Computed values

Task: estimate the RPBE at r²SCAN's lattice result for Mg on Si's site in diamond cubic Si (space group Fd-3m) (charge -2, Td symmetry).
Answer: average distance between the defect Mg and its 4 neighbouring Si atoms in a supercell of 64 lattice sites sampled at a single k-point 2.484 angstrom